{"formula": "CsRbCd₂P₂", "sg": "P4mm", "xc": "DFT-PBEsol", "hole mass (harmonic mean over directions) [m_e]": 0.456, "shear modulus (Hill average) [GPa]": 15.72, "Young's modulus (Hill average) [GPa]": 38.62, "elastic constant C11 [GPa]": 65.26, "elastic constant C12 [GPa]": 11.97}
{"formula": "PdSe2Br2Cl4", "sg": "P-1", "case": "at 2 GPa", "xc": "r2SCAN+D3(BJ)", "remark": "without LO-TO splitting", "top optical phonon [cm⁻¹]": 395}
{"formula": "CuAlSeTe", "sg": "I2₁2₁2₁", "xc": "HSEsol+SOC", "volume [Å³ per atom]": 24}
{"formula": "MgZnO2", "sg": "I41/amd", "case": "-2.25% biaxial strain in the (001) plane, other dimensions held", "xc": "DFT-PBEsol", "energy relative to the unstrained cell [meV/atom]": 14.27, "mean in-plane stress, positive in tension [GPa]": -10.27}
{"formula": "GaCl₂I", "sg": "C2/m", "xc": "DD-RSH-CAM", "calculated smallest direct gap [eV]": 6.042}
{"formula": "W5Nb4", "sg": "C2/m", "xc": "MACE-MPA-0 (machine-learned potential)", "volume [Å³ per atom]": 17}
{"formula": "Cs₂Sn₂Br₅Cl", "sg": "Pmc2₁", "xc": "PET-OMAD-S+D3(BJ) (machine-learned potential)", "remark": "doubtful: the cell and its end members may not have kept one structure", "energy of mixing from CsSnBr3 and CsSnCl3 in the Pnma structure [meV/atom]": 6.892}
{"formula": "Rb2ZnH4", "sg": "I4/mmm", "xc": "GW (G₀W₀@HSE06)", "calculated smallest direct gap [eV]": 4.203}
{"formula": "Zn₃CdGa₂P₂N₈", "sg": "P1", "xc": "DFT (r2SCAN)", "hole mass (harmonic mean over directions) [m_e]": 1.095}
{"formula": "Sc₂GaAlN₄", "sg": "P4/mmm", "case": "at 1.5 GPa", "xc": "DFT-PBEsol", "volume [Å³ per atom]": 10}
{"formula": "WNbC₂", "sg": "Amm2", "case": "on the lattice of WMoC2", "xc": "DFT (r2SCAN)", "resistivity at 300 K [μΩ cm]": 29}
{"formula": "YAgGa₂Al", "sg": "I4̄m2", "xc": "PBEsol+U", "density of states within about 0.2 eV of the Fermi level [states/eV per atom]": 0.209}
{"formula": "Li₂HgSiSe₄", "sg": "I4̄2m", "xc": "hybrid DFT (HSE06)", "calculated band gap [eV]": 2.2}
{"formula": "MgHg₄Se₄Te", "sg": "I4̄m2", "case": "+1.2% biaxial strain in the (001) plane", "xc": "DFT-PBEsol", "remark": "without LO-TO splitting", "top optical phonon [cm⁻¹]": 271}
{"formula": "TaZnGaSi", "sg": "I4̄m2", "xc": "HISS", "remark": "without LO-TO splitting", "top optical phonon [cm⁻¹]": 335}
{"formula": "Cu2ZnGeSeS2Te", "sg": "Cm", "xc": "GAM", "volume [Å³ per atom]": 23}
{"formula": "MgHfF₆", "sg": "C2/m", "xc": "DFT (r2SCAN)", "remark": "doubtful", "hole mass (harmonic mean over directions) [m_e]": 3.451}
{"formula": "MgAl₂GeN₄", "sg": "I4̄", "xc": "PET-MAD-S 1.6 (machine-learned potential)", "energy of formation [eV per atom]": -1.2}
{"formula": "Hf₄O", "sg": "Pm3̄m", "xc": "TM", "energy of formation [eV per atom]": -1.1}
{"formula": "Al₆PAs₂Sb₃", "sg": "P3m1", "xc": "DFT-PBEsol", "volume [Å³ per atom]": 25}
{"formula": "B4NP3", "sg": "P3m1", "xc": "B1WC", "calculated band gap [eV]": 1.5}
{"formula": "Sb₄Se₄ICl₃", "sg": "Cm", "xc": "rVV10", "energy of formation [eV per atom]": -0.6}
{"formula": "KCl₂", "sg": "I4/mmm", "case": "on the lattice of RbCl2", "xc": "DD-RSH-CAM", "calculated smallest direct gap [eV]": 7.182}
{"formula": "ZrGe₂O₆", "sg": "Cm", "xc": "OFR2", "remark": "doubtful", "mean electron mass [electron masses]": 0.85}